DFT results

At the transition-state theory on r2SCAN+rVV10 (no better than guessing on published processes) level, the initial uptake of tetrakis(dimethylamido)hafnium after the inhibitor bis(dimethylamino)dimethylsilane (100 Pa; a layer with a one-molecule gap in each cell wherever it stays) on bare W(110) versus AlN(0001), with NH2 on three in four of the top Al atoms and NH3 on the rest (precursor at 10 Pa) (remark: this method missed its lab check on sticking probabilities; first steps on ideal surfaces, not a film's selectivity; this approach missed its lab check on selectivity; uptake on W(110) may be too high) shows a base-10 logarithm of the uptake rate on W(110) relative to AlN at 150 °C of 8.2, a base-10 logarithm of the uptake rate on W(110) relative to AlN at 250 °C of 8.2 and a base-10 logarithm of the uptake rate on W(110) relative to AlN at 350 °C of 8.2.